Simulation summary

Compound & Space group & System & Functional & Result \\
\hline
PrTiN$_{2}$ & #59 & (111)-oriented surface & r2SCAN meta-GGA & specific surface energy 1.6 J/m^2 \\
Mg$_{2}$ZnS$_{3}$ & #9 & - & G0W0@HSE06 & lowest direct QP gap from one-shot GW starting from HSE06 5.10 eV; smallest vertical gap relative to the band gap E$_{g}$, both from HSE06-based G₀W₀ 0.00 eV \\
Nb5CuSn3 & P63/mcm & - & r2SCAN meta-GGA & heat of formation -0.2 eV atom⁻¹ \\
Cs2Na4Co2O5 & P42/mnm & - & r2SCAN+rVV10 & heat of formation -1.4 eV atom⁻¹ \\
NiAsO3 & P1 & - & the RPA on the spins' coupling (on r2SCAN+U's orbitals) & RPA energy gain of ferromagnetic over antiparallel alignment -6 meV per magnetic atom \\
(SOF$_{3}$)(AsF$_{6}$) & #62 & - & r2SCAN+rVV10 & heat of formation -2.0 eV atom⁻¹ \\
Ni$_{4}$Al & #87 & - & r2SCAN meta-GGA & bulk modulus 201 GPa \\
Ge$_{3}$Se$_{4}$ & #121 & - & HSE06 hybrid DFT & calculated energy band gap 0.0 eV \\
V$_{3}$W$_{3}$Si$_{2}$ & #25 & - & r2SCAN+rVV10 & volume per atom 14 Å3/atom \\
CuAlSeS & #25 & - & derived from AFQMC on cohesion (with the RPA's size correction) & electron correlation contribution to the cohesive energy 1.68 eV atom⁻¹ \\
Sr$_{2}$GaSbO$_{6}$ & #87 & - & DD-r2SCANH with spin-orbit coupling & DD-r²SCANH direct–fundamental gap difference E$_{g}$,dir − E$_{g}$ 0.00 eV \\
ZnBeTe$_{2}$ & #115 & - & G0W0@HSE06 & lowest direct QP gap from one-shot GW starting from HSE06 3.36 eV; smallest vertical gap relative to the band gap E$_{g}$, both from HSE06-based G₀W₀ 0.23 eV \\
PaSb$_{2}$ & #129 & - & rev-vdW-DF2 & heat of formation -0.5 eV atom⁻¹ \\
FeNi$_{5}$ & #12 & - & r2SCAN meta-GGA & density 9.01 g/cc; signed distance to the hull of all other phases (positive above) 41 meV per atom; E$_{coh}$ per atom 4.70 eV atom⁻¹; DOS at E$_{F}$ 0.87 per eV per atom \\
Sr$_{2}$NiRh & #160 & - & PBEsol, harmonic & softest optical mode frequency at q = 0 in GGA-PBEsol (negative if unstable) 76 cm^-1; ω$_{max}$(Γ) (PBEsol, no NAC) 234 cm^-1; PBEsol frequency of the softest cell-doubling mode (negative values denote imaginary modes) 11 cm^-1; largest imaginary phonon frequency from PBEsol (shown as negative, 0 if none) 0 cm^-1; maximum lattice vibrational frequency at the PBEsol level 244 cm^-1; ⟨ω$_{ph}$⟩ from PBEsol 124 cm^-1 \\
FeCoP & #62 & - & r2SCAN meta-GGA & volume per atom 11 Å3/atom \\
rhombohedral BaPtH6 & R-3m, No. 166 & - & r2SCAN meta-GGA & total magnetic moment per atom 0.0 μB/atom \\
Co$_{8}$N & #225 & - & r2SCAN meta-GGA & shear modulus μ 100 GPa; modulus of elasticity in tension 261 GPa \\
ZnVAs$_{2}$S$_{6}$ & #5 & start: r²SCAN & spin-polarised G0W0@r2SCAN (with r2SCAN+U's spin-orbit coupling added) & E$_{g}$ (r²SCAN+G₀W₀+SOC) 0.99 eV; CBM spin splitting (G0W0+SOC, r²SCAN starting point) 0.00 eV; r2SCAN+G0W0+SOC separation between the conduction band edge and the lowest unoccupied d state 1.58 eV \\
GaPSe2S2 & P222 & - & HSE06 hybrid DFT & calculated energy band gap 2.4 eV \\
Co$_{2}$WAl & #225 & - & r2SCAN meta-GGA & calculated energy band gap 0.0 eV \\
MgFeCrO$_{4}$ & #74 & - & spin-polarised G0W0@HSE06 & energy of the lowest unoccupied d state relative to the CBM (G0W0 on HSE06) 0.00 eV \\
Sr2AuIn5 & Cmcm & - & HSE06 hybrid DFT & calculated energy band gap 0.0 eV \\
NdFeSi3 & I4mm & - & r2SCAN+rVV10 & volume per atom 16 Å3/atom \\